| crystal | symmetry | functional | remark | E_mix (ref. KNaS and RbNaS, both P4/nmm) [meV atom⁻¹] |
|---|---|---|---|---|
| RbKNa2S2 | P4mm | HSE06 hybrid DFT | doubtful: it includes the strain energy of another functional's geometry | 3.610 |
| ordered Rb0.25K0.75NaS | I4mm, #107 | MS0 | - | 1.452 |